Computed values

CaLa3Se4 (Cmmm) by LDA → density of states within about 0.4 eV of the Fermi level 0.549 states/eV per atom
CsCl-type RhIn (Pm-3m) by PBEsol+SOC → density of states within about 0.4 eV of the Fermi level 0.512 states/eV per atom